formula & system & functional & remark & binding energy E$_b$ of the hafnium 4f7/2 level with respect to the vacuum level of the surface without adsorbates (calibrated to one measured line) [eV] \\
\hline
hydroxylated monoclinic HfO2(-111), with 2.3 terminal OH and 2.3 bridging OH per nm² & surface Hf atom (bonded to 7 O; 1.6 Å below the adsorbate-free surface's top heavy atom) beside reacted SiMe3Cl (split into C3H9Si (on O) and Cl (on Hf)), coverage 0.76 per nm² & HSE06 ΔSCF on r²SCAN+rVV10 geometries & its lab check passed, but had no case like this; its calibration, in a metal, may not carry over; other products may be lower; less sure for a transition metal in a compound & 21.54 \\